First-principles data

| Compound | Space group | System | Theory | E$_{vac}$ − E$_{F}$ [eV] |
|---|---|---|---|---|
| Mo | - | (111) film, ~10 Å thick | DFT-r2SCAN | 4.02 |
| TaNb2C3 | Immm | (010) surface, 4.4 Å film | DFT-r2SCAN | 3.21 |